trigonal Cd3ZnS4 (P3m1, no. 156) / PBEsol / lowest zone-center optical phonon frequency (negative if imaginary) 35.02 cm^-1 / mean phonon thermal conductivity κph at a temperature of 300 K 8.418 W/(m·K) / basal-plane (⊥ c) lattice thermal conductivity at room temperature 8.601 W/(m·K) / lattice thermal conductivity κL along c at room temperature 8.050 W/(m·K) / direction-averaged lattice contribution to the thermal conductivity at room temperature with every element isotopically pure 8.753 W/(m·K)
cubic C (carbon) (Fd-3m, no. 227), +2.4% [111] uniaxial strain, lateral dimensions fixed / r2SCAN+D4 / lowest zone-center optical phonon frequency (negative if imaginary) 1255 cm^-1 / mean electronic dielectric constant ε∞ 5.828 / n∞ (orientational average) 2.414 / optical birefringence (extraordinary minus ordinary) 0.069; vs observed: unstrained C (diamond, Fd-3m): electronic permittivity = 5.66 (square of optical refractive index), refractive index = 2.41 (average index); unstrained C (graphite, P63/mmc): size of the birefringence = 0.5 (single crystal)
Li3Sb (Fm-3m), +2.4% shear strain between [110] and [001] / optPBE-vdW / lowest zone-center optical phonon frequency (negative if imaginary) 151.4 cm^-1
tetragonal AgPbSeF (P4/nmm, no. 129), -0.5% equibiaxial strain in (001) / N12 / lowest zone-center optical phonon frequency (negative if imaginary) 39.44 cm^-1 / mean electronic dielectric constant ε∞ 9.975 / n∞ (orientational average) 3.158
tetragonal Cs2SrSnTe4 (I-42m, no. 121), cell parameters taken from Rb2SrSnTe4 / HSE06 / lowest zone-center optical phonon frequency (negative if imaginary) 42.46 cm^-1
orthorhombic Na2InGaH4 (Amm2, no. 38), uniaxially strained by +1.6% along [001] / HSE06 / lowest zone-center optical phonon frequency (negative if imaginary) -42.36 cm^-1
rhombohedral HgInPTe (R3m, no. 160), (10-10) plane strained biaxially by +3%, remaining dimensions unchanged / PBEsol / lowest zone-center optical phonon frequency (negative if imaginary) 34.50 cm^-1
orthorhombic B3N2P (C222, no. 21) / r2SCAN / lowest zone-center optical phonon frequency (negative if imaginary) 367.9 cm^-1 / mean phonon thermal conductivity κph at a temperature of 300 K 78.09 W/(m·K) / direction-averaged lattice contribution to the thermal conductivity at room temperature with every element isotopically pure 82.43 W/(m·K)